DFT results

We ran optB88-vdW on SnMgO2 [P4mm] (at 3 GPa) and found that its calculated smallest direct gap is 1.822 eV.
When Cd6S2Se3Te [P31m] (-1.2% uniaxial strain along [0001]) is calculated with HSE06@PBE, the calculated smallest direct gap is 1.670 eV.
We ran HSE on lithium niobium oxide (Li2Nb4O11) [C2/m] (at 3 GPa) and found that its calculated smallest direct gap is 4.114 eV.
We ran HSE06@PBE on Ga5AlP3As3 [Cm] (-2% uniaxial strain along [100]) and found that its calculated smallest direct gap is 1.792 eV.
When Ge2BiSb3Te8 [Pm] (-0.75% biaxial strain in the (001) plane) is calculated with HSE06@PBE (remark: doubtful: the step to a band edge, which was taken from another method's bands, may not hold here), the calculated smallest direct gap is 0.495 eV.
We ran AM05 on Al3As2Sb [I-4m2] and found that its calculated smallest direct gap is 1.148 eV.
When a nanosheet of tungsten diselenide (WSe2) is calculated with GFN1-xTB (tight binding), the calculated smallest direct gap is 2.041 eV.
We ran SCAN on CdHgIn2Al2O8 [Pm] (-2.4% biaxial strain in the (001) plane) and found that its calculated smallest direct gap is 0.747 eV.